Simulation summary

amorphous SiO<sub>2</sub> dried to 1.4 free OH per nm², with strained Si atoms exposed, reaction PH2(tBu) → PH2* + tBu* (opening one of the surface's Si-O bonds; PH2(tBu) = (tert-butyl)phosphine), 1.45 nm² cell | HSE06-D3(BJ)//r²SCAN+rVV10 (remark: r2SCAN+rVV10 missed its lab check on barriers; one patch of a glass that a learned potential made; the slab has a lower form) | activation barrier relative to the adsorbed state: 1.90 eV | E<sub>TS</sub> relative to the separated reactants: 0.52 eV
interstitial N<sub>2</sub> in a-InGaZnO<sub>4</sub> (cooling rate 3 K/ps), mean over sites beside voids, Fermi level at the conduction band minimum, against N2 gas | HISS (remark: a learned potential made the glass; not checked against measurements; without dispersion) | defect formation energy E^f[X^q] for q = 0: 1.22 eV